{"compound": "gaseous SiCl2(OtBu)", "system": "name: (tert-butoxo)dichlorosilicon", "method": "binary-encounter-Bethe (BEB) theory on Hartree-Fock orbitals with an ωB97M-V threshold", "remark": "not checked against measurements", "Maxwellian electron-impact ionization rate coefficient at T_e = 2 eV [m³/s]": 3.8e-16, "Maxwellian electron-impact ionization rate coefficient at T_e = 3 eV [m³/s]": 3.1e-15, "Maxwellian electron-impact ionization rate coefficient at T_e = 5 eV [m³/s]": 2.2e-14, "Maxwellian electron-impact ionization rate coefficient at T_e = 10 eV [m³/s]": 1.3e-13}
{"compound": "gaseous C6F6", "system": "name: hexafluorobenzene", "method": "binary-encounter-Bethe (BEB) theory on Hartree-Fock orbitals with an ωB97M-V threshold", "remark": "not checked against measurements", "Maxwellian electron-impact ionization rate coefficient at T_e = 2 eV [m³/s]": 1.8e-16, "Maxwellian electron-impact ionization rate coefficient at T_e = 3 eV [m³/s]": 1.4e-15, "Maxwellian electron-impact ionization rate coefficient at T_e = 5 eV [m³/s]": 9.9e-15, "Maxwellian electron-impact ionization rate coefficient at T_e = 10 eV [m³/s]": 6.2e-14}